Simulation summary

According to ωB97M-V//ωB97X-D3(BJ), the gas-phase dissociative ionization e⁻ + Ga(EtCp)Me2 → GaMe2⁺ + EtCp + 2 e⁻ (remark: not checked against measurements) has a thermochemical threshold energy at 0 K of 8.77 eV. According to r2SCAN-D4//ωB97X-D3(BJ), the gas-phase ion-pair formation e⁻ + WSF3 → WSF2⁺ + F⁻ + e⁻ (remark: not checked against measurements) has a thermochemical threshold energy at 0 K of 10.46 eV. At the CCSD(T)//ωB97X-D3(BJ) level, electron-impact ion-pair formation from gas-phase H₂O₂ giving HO₂⁺ and H⁻ (parent molecule: hydrogen peroxide) (remark: not checked against measurements) shows a thermochemical threshold energy at 0 K of 14.25 eV. According to PBE0-D3(BJ)//ωB97X-D3(BJ), the gas-phase dissociative electron attachment e⁻ + SiMe2(OSiH3) → SiMe(OSiH3)⁻ + CH3 (remark: not checked against measurements) has a thermochemical threshold energy at 0 K of 1.96 eV. At the PBE0-D3(BJ)//ωB97X-D3(BJ) level, the gas-phase dissociative electron attachment e⁻ + Al(iPr)Cl → Al(iPr) + Cl⁻ (remark: not checked against measurements) shows a thermochemical threshold energy at 0 K of 0.29 eV. According to r2SCAN-D4//ωB97X-D3(BJ), the gas-phase dissociative electron attachment e⁻ + Nb(NtBu)F3 → NbF3⁻ + NtBu (remark: not checked against measurements; a ground state's spin is unsure) has a thermochemical threshold energy at 0 K of 4.70 eV. At the CCSD(T)//ωB97X-D3(BJ) level, the reaction ScH₂(NH₂)(g) + e⁻ → ScH₂⁺(g) + NH₂(g) + 2e⁻ (remark: not checked against measurements; a ground state's spin is unsure) shows a thermochemical threshold energy at 0 K of 11.27 eV. According to r2SCAN-D4//ωB97X-D3(BJ), the gas-phase dissociative electron attachment e⁻ + MoCl5(SMe2) → MoCl5⁻ + Me2S (remark: not checked against measurements) has a thermochemical threshold energy at 0 K of -3.03 eV. According to PBE0-D3(BJ)//ωB97X-D3(BJ), the gas-phase dissociative electron attachment e⁻ + Nb(NEt2)3 → Nb(NEt2)2⁻ + NEt2 (remark: not checked against measurements) has a thermochemical threshold energy at 0 K of 3.01 eV. At the ωB97M-V//ωB97X-D3(BJ) level, the gas-phase dissociative electron attachment e⁻ + InEt2(hmds) → InEt(hmds)⁻ + C2H5 (hmds: bis(trimethylsilyl)amido) (remark: not checked against measurements) shows a thermochemical threshold energy at 0 K of 0.61 eV. According to ωB97M-V//ωB97X-D3(BJ), the gas-phase dissociative ionization e⁻ + AlMe2(NiPr2) → AlMe(NiPr2)⁺ + CH3 + 2 e⁻ (remark: not checked against measurements) has a thermochemical threshold energy at 0 K of 9.02 eV. At the B2GP-PLYP-D3(BJ)//ωB97X-D3(BJ) level, the gas-phase dissociative ionization e⁻ + MeCN → CMe + N⁺ + 2 e⁻ (parent molecule: acetonitrile) (remark: this method's mean absolute error is over its lab check's limit) shows a thermochemical threshold energy at 0 K of 23.73 eV. According to r2SCAN-D4//ωB97X-D3(BJ), the gas-phase dissociative electron attachment e⁻ + Rh(O2CH)2 → Rh(O2CH) + O2CH⁻ (remark: not checked against measurements) has a thermochemical threshold energy at 0 K of 0.75 eV. At the r2SCAN-D4//ωB97X-D3(BJ) level, the gas-phase dissociative electron attachment e⁻ + AlMe2(SiCl3) → AlMe2 + SiCl3⁻ (remark: not checked against measurements) shows a thermochemical threshold energy at 0 K of 0.24 eV. At the PBE0-D3(BJ)//ωB97X-D3(BJ) level, the gas-phase dissociative ionization e⁻ + BH(NEt2) → B(NEt2)⁺ + H + 2 e⁻ (remark: not checked against measurements) shows a thermochemical threshold energy at 0 K of 10.75 eV. According to B2GP-PLYP-D3(BJ)//ωB97X-D3(BJ), the gas-phase dissociative ionization e⁻ + VMe4 → VMe3 + CH3⁺ + 2 e⁻ (remark: not checked against measurements) has a thermochemical threshold energy at 0 K of 12.12 eV.